DFT results

Crystal	Symmetry	Functional	Mean Na-site bond distance (CN = 7) [Å]
NaGeI3	P21/m	PBE	3.546